Calculated properties

SevenNet-l3i5+D3(BJ) (machine-learned potential) gives a neutral Na-site vacancy (V_Na) in Na2Li2HfO4 (C2/m) (27-atom supercell, referenced to the pure elements) an E_f of 3.78 eV.
DFT-PBEsol gives a neutral Cs-site vacancy (V_Cs) in CsSbCl6 (R-3) (32-atom supercell, referenced to the pure elements) an E_f of 5.66 eV.
r²SCAN+SOC gives a neutral Ru vacancy (next to 3 Pt and 9 Ru) in Ru5Pt (P-62m) (36-atom cell, Ru-rich) an E_f of 2.38 eV.
DFT-PBEsol predicts that a neutral Mo-site vacancy (V_Mo) (site 3 of 4) in Mo4C3 (R3m) (Mo-rich environment, 28 atoms per supercell) has an E_f of 2.79 eV.
r²SCAN+D3(BJ) gives neutral Al on the Nb site (Al_Nb) (5-fold site) in ScAlNb2O8 (Cm) (36-atom supercell, referenced to the pure elements) (remark: doubtful: it includes the strain energy of another functional's geometry) an E_f of 4.88 eV.
BEEF-vdW gives a neutral Te-site vacancy (V_Te) (site 1 of 5) in Sb6STe8 (Cm) (30-atom supercell, referenced to the pure elements) (remark: doubtful: it includes the strain energy of another functional's geometry) an E_f of 1.10 eV.
hybrid DFT (HSE06) predicts that neutral Cd on the Zn site (Cd_Zn) (site 1 of 2) in MgCd3Zn2O6 (Cm) (24-atom supercell, referenced to the pure elements) (remark: doubtful: it includes the strain energy of another functional's geometry) has an E_f of 1.30 eV.
hybrid DFT (HSE06) gives a neutral Rh vacancy (4-fold site) in AgRh5Se8 (I-4m2) (28-atom cell, from the pure elements) (remark: doubtful: it includes the strain energy of another functional's geometry) an E_f of 0.76 eV.